Simulation summary

Q: What does BEEF-vdW give for Ba3In4Ir4 [I-42m, No. 121]?
A: The D(E) averaged from about 0.4 eV below to about 0.4 eV above EF is 0.704 states/eV per atom.